K4InI4Br (Cm) by HSE06 hybrid DFT (remark: doubtful: it includes the strain energy of another functional's geometry) -> mixing enthalpy with respect to I4/m K4InBr5 and I4/m K4InI5 4.616 meV per atom